DFT results

Ba<sub>2</sub>CdP<sub>2</sub> [No. 36] by DFT-HSE06 -> calculated bandgap 1.40 eV
cinnabar-type mercury selenide [No. 154] by an optimally tuned hybrid with spin-orbit coupling -> calculated bandgap 1.49 eV [experiment: HgSe (F-43m): band gap 0.0 eV (zero-gap material)]
MgNiZnAl [No. 216] by DFT-r2SCAN -> calculated bandgap 0.00 eV
NaTl<sub>2</sub>ScBr<sub>6</sub> [No. 225] by DFT-HSE06 -> calculated bandgap 4.34 eV
bismuth tantalate [No. 15] by DFT-HSE06 -> calculated bandgap 4.10 eV [experiment: BiTaO4 (phase not stated): band gap 2.6 eV]
vanadium dioxyfluoride [No. 9], no spin by r2SCAN+rVV10 -> calculated bandgap 2.23 eV
KBaPS<sub>4</sub> [No. 62] by DFT-HSE06 -> calculated bandgap 3.29 eV
KCuZrTe<sub>3</sub> [No. 63] by r2SCAN+rVV10 -> calculated bandgap 0.00 eV